monoclinic InSe (space group C2/m), sheet, 1 layer
functional: PBE+D3(BJ)
mean electron mass: 0.33 electron masses

Ba$_2$Sr$_2$Hf$_3$ZrO$_{12}$ (space group P4mm)
functional: LDA
mean electron mass: 0.46 electron masses

In2GaAl3P3As3 (space group Cm)
functional: PBEsol+D3(BJ)
mean electron mass: 0.10 electron masses

2H-CdI$_2$
functional: LDA
mean electron mass: 0.43 electron masses

CrOCl (space group Pmmn), 2D sheet, number of layers: 2
functional: r2SCAN
mean electron mass: 1.16 electron masses

Ga$_2$AlSb$_2$As (space group Cm)
functional: r2SCAN
mean electron mass: 0.08 electron masses

AlGaB2As4 (space group P-42m)
functional: PBEsol
mean electron mass: 0.37 electron masses

Mg2GeSiN4 (space group P21)
functional: PBEsol
mean electron mass: 0.30 electron masses

GaAl4As5 (space group Cm)
functional: PBEsol
remark: doubtful
mean electron mass: 0.32 electron masses

CdCN$_2$ (space group C2/m)
functional: LDA
remark: doubtful
mean electron mass: 0.69 electron masses

2H-WSSe (space group P63mc)
functional: PBE+D3(BJ)
mean electron mass: 0.47 electron masses

BiSbS$_3$ (space group Cm), 2D sheet, 1-layer-thick film
functional: LDA
mean electron mass: 0.26 electron masses